First-principles data

Cl-covered Cu(111) at a coverage of 9.1 Cl atoms/nm², starting from the clean surface, surface unit cell of 0.66 nm²; r2SCAN+rVV10 (remark: from a provisional projection); mean ICOHP per Cl–Cu bond for Cl adsorbed in an fcc hollow and coordinated to 3 Cu -1.27 eV; ICOBI_avg(Cl–Cu) for fcc-hollow Cl adatoms each bound to 3 Cu 0.17